DFT results

crystal	space group	functional	largest harvesting figure e31,f²/ε [GPa]	hydrostatic piezoelectric coefficient [pC/N]	largest piezoelectric shear coefficient [pC/N]	largest coupling of a shear thickness vibration [%]
ZrO(SO4)	P4/nmm	a symmetry test for piezoelectricity	0.0	0.0	0.0	0.0